DFT results

PET-MAD-S 1.6 (machine-learned potential) gives MgHg5S3Se3 (P3m1) an elastic tensor component C44 of 12.28 GPa, a Voigt-Reuss-Hill Poisson ratio ν_VRH of 0.373, a longitudinal sound velocity v_l (polycrystalline) of 3.164 km s⁻¹, a polycrystalline shear wave velocity of 1.425 km s⁻¹ and a Debye temperature from elastic wave velocities of 158.9 K.